{"formula": "bilayer of boron phosphide on MoSSe (S-Mo-Se from the bottom) midway between AbA Ba and AbA Cb stacking", "case": "stacking sequence read from the bottom up, capital letters denote anions, lattice-matched by strain", "xc": "r2SCAN+rVV10", "remark": "not checked against measurements", "energy relative to AbA Ba stacking [meV per unit cell]": -3.60, "interlayer spacing between the facing atomic planes [Å]": 3.604, "electrostatic potential step (vacuum above minus below) [mV]": 863.5}